Simulation summary

r²SCAN gives the (103) surface of RuCu2Ga7 [P4/mnc] a surface energy of 1.1 J/m^2.
at 0 K, r2SCAN gives Rb2HgSnSe4 [I-42m] a largest clamped electro-optic coefficient of 1.94 pm/V, a largest clamped electro-optic figure of merit n³r/ε with ε along the field of 2.65 pm/V and a clamped Pockels figure of merit n³r maximised over direction of 23.9 pm/V.